DFT results

- Ba1 Cr2 Hg1 O8 (R-3): r²SCAN electrons per atom (filled shells, O 2p) 4.8, band centre from the valence band top (filled shells, O 2p) -2.27 eV
- Cr2 Zr1 (Cmcm): r²SCAN electrons per atom (filled shells, Zr 4d) 3.1, band centre from the Fermi level (filled shells, Zr 4d) -1.60 eV, electrons per atom (filled shells, Cr 3d) 5.0, band centre from the Fermi level (filled shells, Cr 3d) -1.80 eV
- Ba1 La5 Se6 (C2/m): r2SCAN+rVV10 electrons per atom (filled shells, Ba 5p) 5.9, band centre from the Fermi level (filled shells, Ba 5p) -14.02 eV, electrons per atom (filled shells, La 5d) 2.1, electrons per atom (filled shells, La 4f) 0.2, band centre from the Fermi level (filled shells, La 4f) -2.37 eV, electrons per atom (filled shells, Se 4p) 4.6
- Pa1 Te3 Tl2 (C2/m): r2SCAN+rVV10 electrons per atom (filled shells, Te 5s) 1.7, band centre from the valence band top (filled shells, Te 5s) -10.89 eV, electrons per atom (filled shells, Te 5p) 4.3, band centre from the valence band top (filled shells, Te 5p) -2.37 eV
- Ir1 La1 Mg1 O6 (P312): r²SCAN electrons per atom (filled shells, O 2p) 4.8, band centre from the Fermi level (filled shells, O 2p) -2.75 eV
- Ga1 La1 Se2 (Pm): r2SCAN+rVV10 electrons per atom (filled shells, Se 4p) 4.5, band centre from the valence band top (filled shells, Se 4p) -3.17 eV
- DyCoSn (Pnma): r²SCAN electrons per atom (filled shells, Dy 5d) 2.3, band centre from the Fermi level (filled shells, Dy 5d) -2.22 eV, electrons per atom (filled shells, Co 3d) 7.8, band centre from the Fermi level (filled shells, Co 3d) -2.16 eV, electrons per atom (filled shells, Sn 5s) 1.3, band centre from the Fermi level (filled shells, Sn 5s) -7.96 eV
- Au2 Ba3 Sr4 (C2/m): r²SCAN electrons per atom (filled shells, Ba 5p) 6.0, band centre from the Fermi level (filled shells, Ba 5p) -14.86 eV, electrons per atom (filled shells, Au 5d) 9.9, band centre from the Fermi level (filled shells, Au 5d) -4.91 eV
- La5 N1 Sn2 Te1 (P4/mmm): r2SCAN+rVV10 electrons per atom (filled shells, Sn 5p) 3.0, band centre from the Fermi level (filled shells, Sn 5p) -1.60 eV, electrons per atom (filled shells, N 2p) 3.8, band centre from the Fermi level (filled shells, N 2p) -3.15 eV, electrons per atom (filled shells, Te 5s) 1.6, band centre from the Fermi level (filled shells, Te 5s) -11.94 eV
- Fe8 V4 Y1 (I4/mmm): r²SCAN electrons per atom (filled shells, Y 4d) 2.4, band centre from the Fermi level (filled shells, Y 4d) -2.34 eV, electrons per atom (filled shells, V 3d) 3.9, band centre from the Fermi level (filled shells, V 3d) -2.11 eV, electrons per atom (filled shells, Fe 3d) 6.8, band centre from the Fermi level (filled shells, Fe 3d) -2.63 eV
- ZrF4·3H2O (P-1): r2SCAN+rVV10 electrons per atom (filled shells, F 2p) 5.6, band centre from the valence band top (filled shells, F 2p) -2.12 eV
- Cl1 Cs3 F2 (P-3m1): r2SCAN+rVV10 electrons per atom (filled shells, Cs 5p) 5.9, band centre from the valence band top (filled shells, Cs 5p) -5.91 eV, electrons per atom (filled shells, Cl 3p) 5.8, band centre from the valence band top (filled shells, Cl 3p) -0.23 eV, electrons per atom (filled shells, F 2p) 5.9, band centre from the valence band top (filled shells, F 2p) -1.02 eV
- Al3 Cu3 Sc2 Zr1 (Amm2): r²SCAN electrons per atom (filled shells, Sc 3d) 1.8, band centre from the Fermi level (filled shells, Sc 3d) -1.85 eV, electrons per atom (filled shells, Zr 4d) 3.2, band centre from the Fermi level (filled shells, Zr 4d) -1.97 eV, electrons per atom (filled shells, Cu 3d) 9.7, band centre from the Fermi level (filled shells, Cu 3d) -3.67 eV
- F6 Hg1 Rb1 Rh1 (P312): r²SCAN electrons per atom (filled shells, Rb 4p) 6.0, band centre from the valence band top (filled shells, Rb 4p) -8.99 eV, electrons per atom (filled shells, Hg 5d) 9.9, band centre from the valence band top (filled shells, Hg 5d) -5.34 eV, electrons per atom (filled shells, Rh 4d) 7.0, band centre from the valence band top (filled shells, Rh 4d) -1.78 eV
- Pt2Mo-type MoNi2 (Immm): r²SCAN electrons per atom (filled shells, Mo 4d) 5.4, band centre from the Fermi level (filled shells, Mo 4d) -3.23 eV, electrons per atom (filled shells, Ni 3d) 8.8, band centre from the Fermi level (filled shells, Ni 3d) -2.28 eV
- Tl2PbHfS4 (C2/c): r2SCAN+rVV10 electrons per atom (filled shells, Tl 6s) 1.9, band centre from the valence band top (filled shells, Tl 6s) -4.67 eV, electrons per atom (filled shells, Tl 6p) 0.9, electrons per atom (filled shells, Pb 6s) 1.9, band centre from the valence band top (filled shells, Pb 6s) -7.09 eV, electrons per atom (filled shells, Pb 6p) 1.5
- Br2 La1 O2 Pu1 (P4mm): r2SCAN+rVV10 electrons per atom (filled shells, La 5d) 1.2, band centre from the valence band top (filled shells, La 5d) -4.97 eV, electrons per atom (filled shells, La 4f) 0.2, band centre from the valence band top (filled shells, La 4f) -4.04 eV, electrons per atom (filled shells, Pu 6d) 1.2, band centre from the valence band top (filled shells, Pu 6d) -5.00 eV
- Ir4 La2 Sb3 Sc1 (P-4m2): r²SCAN electrons per atom (filled shells, La 5d) 2.2, band centre from the Fermi level (filled shells, La 5d) -2.70 eV, electrons per atom (filled shells, La 4f) 0.2, band centre from the Fermi level (filled shells, La 4f) -1.88 eV, electrons per atom (filled shells, Sc 3d) 1.8, band centre from the Fermi level (filled shells, Sc 3d) -2.49 eV
- Au1 Rh1 V3 (I4mm): r²SCAN electrons per atom (filled shells, V 3d) 3.9, band centre from the Fermi level (filled shells, V 3d) -1.82 eV, electrons per atom (filled shells, Rh 4d) 8.3, band centre from the Fermi level (filled shells, Rh 4d) -3.00 eV, electrons per atom (filled shells, Au 5d) 9.6, band centre from the Fermi level (filled shells, Au 5d) -5.05 eV
- Be17 Ta2 (R-3m): r²SCAN electrons per atom (filled shells, Ta 5d) 3.9, band centre from the Fermi level (filled shells, Ta 5d) -2.62 eV
- F5 Hf1 K1 O1 Rb2 (I4mm): r²SCAN electrons per atom (filled shells, Rb 4p) 6.0, band centre from the valence band top (filled shells, Rb 4p) -9.21 eV, electrons per atom (filled shells, K 3p) 6.0, band centre from the valence band top (filled shells, K 3p) -10.82 eV, electrons per atom (filled shells, Hf 5d) 1.7, band centre from the valence band top (filled shells, Hf 5d) -3.05 eV
- beta-lead dioxide (P42/mnm): r²SCAN electrons per atom (filled shells, Pb 6s) 0.9, band centre from the Fermi level (filled shells, Pb 6s) -6.81 eV, electrons per atom (filled shells, Pb 6p) 0.9, band centre from the Fermi level (filled shells, Pb 6p) -3.05 eV, electrons per atom (filled shells, O 2p) 4.9, band centre from the Fermi level (filled shells, O 2p) -1.79 eV
- F4 O1 Rb2 Se1 (Cmcm): r²SCAN electrons per atom (filled shells, F 2p) 5.6, band centre from the valence band top (filled shells, F 2p) -2.34 eV
- Ca1 La2 S4 Y1 (P2/m): r²SCAN electrons per atom (filled shells, La 5d) 2.2, electrons per atom (filled shells, La 4f) 0.2, band centre from the Fermi level (filled shells, La 4f) -2.72 eV, electrons per atom (filled shells, Y 4d) 2.0, electrons per atom (filled shells, S 3p) 4.7, band centre from the Fermi level (filled shells, S 3p) -4.80 eV
- Mg3 N1 P1 (P21/m): r²SCAN electrons per atom (filled shells, P 3p) 5.1, band centre from the valence band top (filled shells, P 3p) -1.75 eV, electrons per atom (filled shells, N 2p) 5.1, band centre from the valence band top (filled shells, N 2p) -1.57 eV
- ordered SrAg2Ga0.5Al1.5 (P-4m2): r²SCAN electrons per atom (filled shells, Ag 4d) 9.8, band centre from the Fermi level (filled shells, Ag 4d) -5.41 eV, electrons per atom (filled shells, Ga 4s) 1.4, band centre from the Fermi level (filled shells, Ga 4s) -6.09 eV, electrons per atom (filled shells, Ga 4p) 2.6, band centre from the Fermi level (filled shells, Ga 4p) -2.48 eV
- C7H14BiNO2S2 (P21): r2SCAN+rVV10 electrons per atom (filled shells, Bi 6p) 1.9, band centre from the valence band top (filled shells, Bi 6p) -3.00 eV, electrons per atom (filled shells, C 2p) 2.9, band centre from the valence band top (filled shells, C 2p) -5.38 eV, electrons per atom (filled shells, O 2p) 4.7, band centre from the valence band top (filled shells, O 2p) -3.64 eV
- C14H10N4O6S (P-1): r2SCAN+rVV10 electrons per atom (filled shells, C 2p) 2.7, band centre from the valence band top (filled shells, C 2p) -5.55 eV, electrons per atom (filled shells, H 1s) 0.6, band centre from the valence band top (filled shells, H 1s) -5.84 eV, electrons per atom (filled shells, O 2p) 4.4, band centre from the valence band top (filled shells, O 2p) -3.64 eV
- Nb2 O8 Sr1 Th1 (I-4): r²SCAN electrons per atom (filled shells, O 2p) 4.8, band centre from the valence band top (filled shells, O 2p) -1.86 eV
- CaAu8Al4 (I4/mmm): r²SCAN electrons per atom (filled shells, Au 5d) 9.7, band centre from the Fermi level (filled shells, Au 5d) -5.12 eV, electrons per atom (filled shells, Al 3p) 2.6, band centre from the Fermi level (filled shells, Al 3p) -4.38 eV
- Ag8 Ba3 Mg3 (Immm): r²SCAN electrons per atom (filled shells, Ba 5p) 6.0, band centre from the Fermi level (filled shells, Ba 5p) -13.97 eV, electrons per atom (filled shells, Ag 4d) 9.9, band centre from the Fermi level (filled shells, Ag 4d) -4.94 eV
- Au4 In3 Sn1 Sr2 (P-4m2): r²SCAN electrons per atom (filled shells, Au 5d) 9.7, band centre from the Fermi level (filled shells, Au 5d) -4.90 eV, electrons per atom (filled shells, In 5s) 1.5, band centre from the Fermi level (filled shells, In 5s) -5.63 eV, electrons per atom (filled shells, In 5p) 2.5, band centre from the Fermi level (filled shells, In 5p) -2.83 eV